| Crystal | Case | Functional | Remark | IP [eV] |
|---|---|---|---|---|
| ZnPbO2 | sheet | GGA-PBE | doubtful | 3.9 |
| zirconium(IV) sulfide (ZrS₂) | freestanding sheet, uniaxial strain εyy = +4.8%, y in-plane and ⊥ shortest lattice vector | DFT-LDA | - | 6.4 |
| BrClIn₂ | freestanding sheet, both in-plane lattice constants changed by +1% | HSE06@PBE | doubtful | 5.5 |
| Bi₄GeSnTe₈ | freestanding sheet, uniaxial strain of +2% parallel to the shortest primitive vector | HSE | - | 5.3 |
| In₂Sb₄Te₉ | freestanding sheet | GGA-PBE | - | 4.8 |
| MoS₃Se₃W₂ | freestanding sheet | r²SCAN | doubtful | 5.5 |
| PbSe | sheet | optB88-vdW | - | 4.7 |
| sodium hexachloroniobate (NaNbCl₆) | freestanding sheet | GGA-PBE | - | 7.7 |
| WTe2 | sheet, -3% uniaxial strain along a shortest lattice vector | HSE06@PBE | doubtful: the step to a band edge, which was taken from another method's bands, may not hold here | 4.8 |
| PtS₂Se₂Sn | freestanding sheet, uniaxial strain εyy = +2%, y in-plane and ⊥ shortest lattice vector | DFT-LDA | doubtful | 5.6 |
| GaInSe₂ | freestanding sheet, both in-plane lattice constants changed by -1.5% | r²SCAN | doubtful | 6.3 |
| HfS2 | sheet | GGA-PBE | - | 6.4 |
| HfPtSSe₃ | freestanding sheet | r²SCAN | doubtful | 5.7 |
| ClGePSn | freestanding sheet, both in-plane lattice constants changed by +1.5% | LAK | - | 5.7 |
| molybdenum(IV) sulfide (MoS₂) | freestanding sheet | GGA-PBE | - | 5.9 |
| MoS₄W | freestanding sheet | r²SCAN | - | 6.0 |
| Hf₂Pt₂S₅Se₃ | freestanding sheet, both in-plane lattice constants changed by +1.5% | GGA-PBE | - | 5.8 |
| MoSSe | freestanding sheet | r²SCAN | - | 5.8 |
| WSSe | sheet, +1.5% uniaxial strain along a shortest lattice vector | WC | doubtful | 5.1 |
| stannous oxide (SnO) | freestanding sheet, both in-plane lattice constants changed by -1% | GGA-PBE | - | 5.2 |
| SnGeSe4 | sheet | GGA-PBEsol | - | 5.7 |
| nickel dioxide (NiO₂) | freestanding sheet, both in-plane lattice constants changed by -1.5% | PW91 | - | 8.3 |
| MoO₄W | freestanding sheet | LAK | - | 6.8 |
| Bi4S3Te3 | sheet | GGA-PBEsol | - | 5.5 |